Calculated properties

Within DFT (r2SCAN), MgZr$_{2}$Cu$_{3}$ [P$\bar{3}$m1] is found to have a magnetic moment of 0.00 Bohr magnetons per atom.
Ba$_{2}$RuAuN [P4/mmm] was studied in r2SCAN+rVV10, where its volume-specific absorption cross-section σ$_{abs}$/V of a small sphere in H₂O (400–700 nm) equals 28 μm²/μm³ and its volume-specific absorption cross-section σ$_{abs}$/V of a small sphere in H₂O (700–1350 nm) equals 7.4 μm²/μm³.
Hg$_{2}$Mo$_{2}$O$_{7}$ [P2/c] was studied in DFT (r2SCAN), where its avg. Bader vol. (Hg) equals 25.1 Å^3, its avg. Bader vol. (Mo) equals 9.1 Å^3 and its avg. Bader vol. (O) equals 14.1 Å^3.
Hf2TiAuC [P4/mmm] was studied in DFT (r2SCAN), where its interband ε$_{2}$ at 0.5 eV equals 12, its interband ε$_{2}$ at 0.75 eV equals 12, its interband ε$_{2}$ at 1 eV equals 15, its interband ε$_{2}$ at 1.25 eV equals 19, its interband ε$_{2}$ at 1.5 eV equals 18 and its interband ε$_{2}$ at 2 eV equals 17.
Within DFT (r2SCAN), MnAu$_{6}$In [C2/m] is found to have a μ$_{0M}$ of 0.36 T and a Fermi-level spin polarization of -7 %.
Within r2SCAN+U, (NH4)2NaCrF6 [Fm-3m] is found to have a T$_{CW}$ of -0.96 K.
Within r2SCAN with spin–orbit coupling, C$_{8}$H$_{24}$Ge$_{2}$InP [P$\bar{1}$] is found to have a valence-band spin-splitting energy of 0.00 meV, a linear-in-k valence-band spin-splitting parameter of 0.00 eV Å, a conduction band spin-splitting energy of 0.00 meV and a k-linear conduction-band spin-splitting coefficient of 0.00 eV Å.
LiLa$_{2}$PtO$_{6}$ [P2$_{1}$/c] was studied in DFT (r2SCAN), where its La-5d N(E$_{F}$) per eV per La atom equals 0.071, its La-4f N(E$_{F}$) per eV per La atom equals 0.023, its Pt-5d N(E$_{F}$) per eV per Pt atom equals 1.22 and its O-2p N(E$_{F}$) per eV per O atom equals 0.32.
Tl$_{2}$CaThTe$_{4}$ [P2/m] was studied in r2SCAN+rVV10, where its E_above_hull equals 17 meV per atom, its cohesive energy equals 4.07 eV atom⁻¹, its D$_{calc}$ equals 6.90 g cm⁻³ and its E$_{form}$ (SOC) equals -1.123 eV atom⁻¹.
Mg4Zn3Sb2O12 [C2/c] was studied in DFT (r2SCAN), where its calculated minimum direct band gap equals 2.50 eV and its calculated SOC-corrected band gap equals 2.50 eV.
PuMnGe [P63/mmc] was studied in DFT (r2SCAN), where its average net Bader charge per Pu atom equals 1.02 e, its average net Bader charge per Mn atom equals 0.23 e and its average net Bader charge per Ge atom equals -1.25 e.
RaSr$_{3}$Ti$_{4}$O$_{12}$ [P4/mmm] was studied in DFT (r2SCAN), where its calculated SOC-corrected band gap equals 2.17 eV.
CaAu$_{2}$Ga$_{5}$ [C2/m] was studied in DFT (r2SCAN), where its free-carrier plasma energy without interband screening equals 5.48 eV, its lowest unscreened intraband plasma energy over electric-field directions equals 5.00 eV, its lowest plasmon energy equals 13.43 eV, its −ε$_{1}$/ε$_{2}$ at 633 nm equals 0.35, its solar absorptance α$_{s}$ (opaque) equals 31 % and its fraction of daylight transmitted by a 10-nm-thick film equals 14 %.
FeNiCuGe$_{2}$ [Pmma] was studied in DFT (r2SCAN), where its ρλ along the worst axis equals 36.1 ×10⁻¹⁶ Ω m².
Within DFT (r2SCAN), Pd$_{8}$Zn$_{2}$Bi [C2/m] is found to have an avg. Bader vol. (Pd) of 16.2 Å^3, an avg. Bader vol. (Zn) of 11.1 Å^3 and an avg. Bader vol. (Bi) of 18.5 Å^3.
SrTcH9 [P63/mmc] was studied in DFT (r2SCAN), where its energy offset between the first and second valence bands equals 0.00 eV.
Ag$_{5}$ICl$_{8}$ [I$\bar{4}$m2] was studied in r2SCAN+rVV10, where its avg. Bader vol. (Ag) equals 21.4 Å^3, its avg. Bader vol. (I) equals 27.4 Å^3 and its avg. Bader vol. (Cl) equals 27.8 Å^3.
MgCrV(PO$_{4}$)$_{2}$(OH)$_{2}$ [P$\bar{1}$] was studied in r2SCAN+U, where its m$_{e}$* equals 4.10 m_e.
ZrNiGa$_{2}$ [I4mm] was studied in DFT (r2SCAN), where its shear modulus of elasticity equals 79.6 GPa, its modulus of elasticity in tension equals 201 GPa, its Poisson's ratio equals 0.27, its D$_{calc}$ equals 7.87 g cm⁻³, its hydrostatic bulk modulus equals 143 GPa and its A$_{U}$ equals 0.19.
Within DFT (r2SCAN), CsReF$_{6}$ [R$\bar{3}$] is found to have a number of 5p electrons per cesium atom in filled states of 6.0, a cesium 5p band centre (filled states only, valence band top at zero) of -6.78 eV, a number of 5d electrons per rhenium atom in filled states of 4.0, a rhenium 5d band centre (filled states only, valence band top at zero) of -5.02 eV, a number of 2p electrons per fluorine atom in filled states of 5.5 and a fluorine 2p band centre (filled states only, valence band top at zero) of -5.10 eV.
Cs$_{10}$Te$_{4}$Se [I4/m] was studied in hybrid DFT (HSE06), where its calculated minimum direct band gap equals 2.70 eV, its calculated SOC-corrected band gap equals 2.47 eV and its calculated direct gap E$_{g}$,dir with spin-orbit coupling included equals 2.57 eV.
Within r2SCAN+rVV10, RbNiPS$_{4}$ [I4/mcm] is found to have a m$_{e}$* of 1.10 m_e.
Within r2SCAN shifted to the HSE06 gap, CaAg2F8 [C2/c] is found to have a n(589 nm) at 11° from the a axis of 1.44, a refractive index n$_{b}$ at 589 nm of 1.80 and a n at 589 nm along the indicatrix axis 17° from the crystallographic c axis of 1.88.
NbV$_{2}$B$_{6}$ [P6/mmm] was studied in DFT (r2SCAN), where its Drude plasma frequency equals 6.03 eV, its square root of the mean-square Fermi velocity equals 5.41 ×10⁵ m/s, its resistivity–mean free path product (ρλ) equals 7.75 ×10⁻¹⁶ Ω m², its minimum plasma frequency equals 5.54 eV, its Drude plasma energy (maximum over directions) equals 6.89 eV and its ρλ along the most favorable axis equals 6.22 ×10⁻¹⁶ Ω m².
Within r2SCAN+U+rVV10 shifted to the HSE06 gap, RbTl$_{2}$VBr$_{6}$ [R$\bar{3}$] is found to have a refractive index for 589 nm light polarised normal to the c axis of 2.01 and a n (E ∥ c, λ = 589 nm) of 2.05.
Ca$_{3}$IrN$_{3}$ [Cmcm] was studied in DFT (r2SCAN), where its shear modulus of elasticity equals 56.8 GPa, its modulus of elasticity in tension equals 143 GPa, its Poisson's ratio equals 0.26, its D$_{calc}$ equals 5.41 g cm⁻³, its hydrostatic bulk modulus equals 97.3 GPa and its A$_{U}$ equals 0.35.
YPt$_{2}$Au [I$\bar{4}$m2] was studied in DFT (r2SCAN), where its V/N equals 18.0 Å^3/atom.
Within DFT (r2SCAN), SnAs$_{2}$O$_{7}$ [P2$_{1}$/c] is found to have an energy offset between the first and second valence bands of 0.00 eV.
La$_{6}$Ge$_{3}$I$_{5}$ [C2/m] was studied in r2SCAN+rVV10, where its reflectivity for light of wavelength 450 nm equals 28 %, its reflectivity for light of wavelength 550 nm equals 27 %, its reflectivity for light of wavelength 633 nm equals 26 % and its reflectivity for light of wavelength 650 nm equals 26 %.
Within DFT (r2SCAN), Ni$_{5}$Si$_{2}$ [Cccm] is found to have a V/N of 10.8 Å^3/atom.
Nb$_{5}$Pd$_{4}$P$_{4}$ [I4/m] was studied in DFT (r2SCAN), where its L* (CIELAB colour) equals 76, its color coordinate a* equals 0.00, its b* equals 1 and its metric chroma C*$_{ab}$ equals 1.
Within DFT (r2SCAN), Ni$_{5}$PdPt$_{6}$ [Cmmm] is found to have a magnetic moment of 0.59 Bohr magnetons per atom.